With r²SCAN+rVV10, we obtain for Na2BeGe3 in Pmmn a density of 3.57 g/cm³, a cohesive energy of 3.14 eV/atom and a states at Fermi level of 0.04 per eV per atom.
With r2SCAN, we obtain for K$_2$Li$_3$In$_3$O$_7$ in P31m a volume of 12.9 Å³ per atom.